Simulation summary

According to r²SCAN, Zn<sub>3</sub>Mg<sub>8</sub>Ba<sub>3</sub> [Immm, no. 71] has an ω<sub>p</sub> of 3.11 eV, a root-mean-square Fermi velocity of 4.22 ×10⁵ m/s, a ρλ of 23.5 ×10⁻¹⁶ Ω m², an ω<sub>p</sub>,min of 2.97 eV, a largest intraband plasma frequency of 3.30 eV and a resistivity scaling figure of merit ρλ for the best axis of 20.9 ×10⁻¹⁶ Ω m². At the r²SCAN level, In<sub>6</sub>Y<sub>5</sub> [Immm, no. 71] shows an ω<sub>p</sub> of 2.91 eV, a root-mean-square Fermi velocity of 3.77 ×10⁵ m/s, a ρλ of 24.8 ×10⁻¹⁶ Ω m², an ω<sub>p</sub>,min of 2.49 eV, a largest intraband plasma frequency of 3.32 eV and a resistivity scaling figure of merit ρλ for the best axis of 19.2 ×10⁻¹⁶ Ω m². At the r²SCAN+rVV10 level, InCe<sub>3</sub>K<sub>3</sub>Se<sub>8</sub> [R-3m, no. 166] shows an ω<sub>p</sub> of 0.11 eV, a root-mean-square Fermi velocity of 0.10 ×10⁵ m/s, a ρλ of 562 ×10⁻¹⁶ Ω m², an ω<sub>p</sub>,min of 0.01 eV, a largest intraband plasma frequency of 0.13 eV and a resistivity scaling figure of merit ρλ for the best axis of 383 ×10⁻¹⁶ Ω m². According to r²SCAN, AlZnPdIr [P4mm, no. 99] has an ω<sub>p</sub> of 5.59 eV, a root-mean-square Fermi velocity of 8.98 ×10⁵ m/s, a ρλ of 15.0 ×10⁻¹⁶ Ω m², an ω<sub>p</sub>,min of 4.72 eV, a largest intraband plasma frequency of 5.98 eV and a resistivity scaling figure of merit ρλ for the best axis of 13.0 ×10⁻¹⁶ Ω m². According to r²SCAN, Ga<sub>3</sub>Mg<sub>4</sub> [P-3, no. 147] has an ω<sub>p</sub> of 5.04 eV, a root-mean-square Fermi velocity of 8.15 ×10⁵ m/s, a ρλ of 17.5 ×10⁻¹⁶ Ω m², an ω<sub>p</sub>,min of 3.60 eV, a largest intraband plasma frequency of 7.09 eV and a resistivity scaling figure of merit ρλ for the best axis of 10.3 ×10⁻¹⁶ Ω m². According to r²SCAN, Sn<sub>2</sub>Rh<sub>5</sub>Y [Immm, no. 71] has an ω<sub>p</sub> of 3.12 eV, a root-mean-square Fermi velocity of 2.73 ×10⁵ m/s, a ρλ of 16.2 ×10⁻¹⁶ Ω m², an ω<sub>p</sub>,min of 2.70 eV, a largest intraband plasma frequency of 3.62 eV and a resistivity scaling figure of merit ρλ for the best axis of 12.8 ×10⁻¹⁶ Ω m². At the r²SCAN level, ZnAgCuRh [F-43m, no. 216] shows an ω<sub>p</sub> of 5.64 eV, a root-mean-square Fermi velocity of 8.43 ×10⁵ m/s and a ρλ of 13.4 ×10⁻¹⁶ Ω m². At the r²SCAN level, Sr8Au2Zn [C2/m] shows an ω<sub>p</sub> of 2.10 eV, a root-mean-square Fermi velocity of 2.62 ×10⁵ m/s, a ρλ of 31.8 ×10⁻¹⁶ Ω m², an ω<sub>p</sub>,min of 1.70 eV, a largest intraband plasma frequency of 2.40 eV and a resistivity scaling figure of merit ρλ for the best axis of 24.4 ×10⁻¹⁶ Ω m². According to r²SCAN, SnGa<sub>2</sub>Pd<sub>9</sub> [P4/mmm, no. 123] has an ω<sub>p</sub> of 4.21 eV, a root-mean-square Fermi velocity of 3.66 ×10⁵ m/s, a ρλ of 11.8 ×10⁻¹⁶ Ω m², an ω<sub>p</sub>,min of 4.08 eV, a largest intraband plasma frequency of 4.28 eV and a resistivity scaling figure of merit ρλ for the best axis of 11.6 ×10⁻¹⁶ Ω m². At the r²SCAN level, Pd14SnSb [P4/mmm] shows an ω<sub>p</sub> of 4.05 eV, a root-mean-square Fermi velocity of 3.55 ×10⁵ m/s, a ρλ of 12.1 ×10⁻¹⁶ Ω m², an ω<sub>p</sub>,min of 3.98 eV, a largest intraband plasma frequency of 4.18 eV and a resistivity scaling figure of merit ρλ for the best axis of 11.4 ×10⁻¹⁶ Ω m². According to r²SCAN, Ga<sub>5</sub>Cu<sub>6</sub>Hf<sub>3</sub> [Immm, no. 71] has an ω<sub>p</sub> of 3.50 eV, a root-mean-square Fermi velocity of 4.37 ×10⁵ m/s, a ρλ of 19.0 ×10⁻¹⁶ Ω m², an ω<sub>p</sub>,min of 2.99 eV, a largest intraband plasma frequency of 4.02 eV and a resistivity scaling figure of merit ρλ for the best axis of 15.2 ×10⁻¹⁶ Ω m². At the r²SCAN level, RuScSb [P-62m, no. 189] shows an ω<sub>p</sub> of 3.63 eV, a root-mean-square Fermi velocity of 5.05 ×10⁵ m/s, a ρλ of 20.0 ×10⁻¹⁶ Ω m², an ω<sub>p</sub>,min of 1.48 eV, a largest intraband plasma frequency of 5.92 eV and a resistivity scaling figure of merit ρλ for the best axis of 7.83 ×10⁻¹⁶ Ω m². At the r²SCAN level, SnTa3S8 [P63mc] shows an ω<sub>p</sub> of 2.18 eV, a root-mean-square Fermi velocity of 3.32 ×10⁵ m/s, a ρλ of 37.0 ×10⁻¹⁶ Ω m², an ω<sub>p</sub>,min of 0.97 eV, a largest intraband plasma frequency of 2.57 eV and a resistivity scaling figure of merit ρλ for the best axis of 27.2 ×10⁻¹⁶ Ω m². According to r²SCAN, Al<sub>2</sub>Au<sub>4</sub>Hf<sub>3</sub> [C2/m, no. 12] has an ω<sub>p</sub> of 4.85 eV, a root-mean-square Fermi velocity of 5.66 ×10⁵ m/s, a ρλ of 12.4 ×10⁻¹⁶ Ω m², an ω<sub>p</sub>,min of 3.22 eV, a largest intraband plasma frequency of 7.01 eV and a resistivity scaling figure of merit ρλ for the best axis of 6.21 ×10⁻¹⁶ Ω m². At the r²SCAN level, AuAgZr<sub>6</sub> [I4/mmm, no. 139] shows an ω<sub>p</sub> of 3.14 eV, a root-mean-square Fermi velocity of 3.57 ×10⁵ m/s, a ρλ of 19.8 ×10⁻¹⁶ Ω m², an ω<sub>p</sub>,min of 2.80 eV, a largest intraband plasma frequency of 3.30 eV and a resistivity scaling figure of merit ρλ for the best axis of 17.4 ×10⁻¹⁶ Ω m². According to r²SCAN, Sc8As3NS3 [R-3m] has an ω<sub>p</sub> of 2.70 eV, a root-mean-square Fermi velocity of 2.94 ×10⁵ m/s, a ρλ of 21.8 ×10⁻¹⁶ Ω m², an ω<sub>p</sub>,min of 2.58 eV, a largest intraband plasma frequency of 2.76 eV and a resistivity scaling figure of merit ρλ for the best axis of 21.1 ×10⁻¹⁶ Ω m². At the r²SCAN level, Fe<sub>12</sub>Nd<sub>2</sub>P<sub>7</sub> [P-6, no. 174] shows an ω<sub>p</sub> of 0.95 eV, a root-mean-square Fermi velocity of 0.95 ×10⁵ m/s, a ρλ of 57.1 ×10⁻¹⁶ Ω m², an ω<sub>p</sub>,min of 0.84 eV, a largest intraband plasma frequency of 1.13 eV and a resistivity scaling figure of merit ρλ for the best axis of 41.4 ×10⁻¹⁶ Ω m². At the r²SCAN level, Cu<sub>2</sub>HfMg [Fm-3m, no. 225] shows an ω<sub>p</sub> of 5.14 eV, a root-mean-square Fermi velocity of 6.22 ×10⁵ m/s and a ρλ of 12.3 ×10⁻¹⁶ Ω m². According to r²SCAN, SrPd3O4 [Pm-3n] has an ω<sub>p</sub> of 0.97 eV, a root-mean-square Fermi velocity of 1.79 ×10⁵ m/s and a ρλ of 107 ×10⁻¹⁶ Ω m². According to r²SCAN, Bi<sub>2</sub>Pd<sub>8</sub>La [Immm, no. 71] has an ω<sub>p</sub> of 3.13 eV, a root-mean-square Fermi velocity of 4.07 ×10⁵ m/s, a ρλ of 22.7 ×10⁻¹⁶ Ω m², an ω<sub>p</sub>,min of 2.24 eV, a largest intraband plasma frequency of 3.54 eV and a resistivity scaling figure of merit ρλ for the best axis of 18.9 ×10⁻¹⁶ Ω m². At the r²SCAN level, Rh<sub>3</sub>Mn<sub>3</sub>MgP<sub>4</sub> [P-6m2, no. 187] shows an ω<sub>p</sub> of 2.04 eV, a root-mean-square Fermi velocity of 2.27 ×10⁵ m/s, a ρλ of 29.4 ×10⁻¹⁶ Ω m², an ω<sub>p</sub>,min of 1.88 eV, a largest intraband plasma frequency of 2.33 eV and a resistivity scaling figure of merit ρλ for the best axis of 23.7 ×10⁻¹⁶ Ω m². According to r²SCAN, Ag<sub>4</sub>Ca<sub>7</sub>Sr<sub>3</sub> [C2/m, no. 12] has an ω<sub>p</sub> of 2.82 eV, a root-mean-square Fermi velocity of 3.56 ×10⁵ m/s, a ρλ of 24.3 ×10⁻¹⁶ Ω m², an ω<sub>p</sub>,min of 2.47 eV, a largest intraband plasma frequency of 3.18 eV and a resistivity scaling figure of merit ρλ for the best axis of 20.5 ×10⁻¹⁶ Ω m². At the r²SCAN level, MgScGe [Pnma, no. 62] shows an ω<sub>p</sub> of 2.97 eV, a root-mean-square Fermi velocity of 3.54 ×10⁵ m/s, a ρλ of 21.0 ×10⁻¹⁶ Ω m², an ω<sub>p</sub>,min of 2.44 eV, a largest intraband plasma frequency of 3.23 eV and a resistivity scaling figure of merit ρλ for the best axis of 18.9 ×10⁻¹⁶ Ω m². At the r²SCAN level, Sc2Sn3 [Fdd2] shows an ω<sub>p</sub> of 3.12 eV, a root-mean-square Fermi velocity of 4.13 ×10⁵ m/s, a ρλ of 22.3 ×10⁻¹⁶ Ω m², an ω<sub>p</sub>,min of 2.82 eV, a largest intraband plasma frequency of 3.48 eV and a resistivity scaling figure of merit ρλ for the best axis of 18.1 ×10⁻¹⁶ Ω m².